First-principles data

PBE run on cubic lanthanum aluminate (remark: doubtful: it includes the strain energy of another functional's geometry) finished: formation energy = -3.2 eV per atom [observed: La2Al2O6 (R-3c): formation enthalpy = -3588 kJ/mol (298 K)]
PBE run on cadmium sulfide (I-4m2, tetragonal), fixed MnS cell finished: hole mass (harmonic mean over directions) = 0.311 m_e, highest zone-centre vibration of the computed cell = 384.7 cm⁻¹ [observed: unstrained CdS (wurtzite, P63mc): hole mass = 0.8 m_e]
HSE06+D3(BJ) run on CsKBr₂ (P-3m1, trigonal), +1.5% (0001) biaxial strain finished: calculated smallest direct gap = 5.543 eV
GLLB-SC run on Cd₆SSe₂Te₃ (Cm, monoclinic) finished: mean electron effective mass = 0.09 electron masses